a CuInP2S6-type CuGaP2Se6 monolayer (fixed-lattice homogeneous switching) was studied in r2SCAN+rVV10 (remark: not checked against measurements), where its switching barrier equals 89.49 meV per 10-atom cell.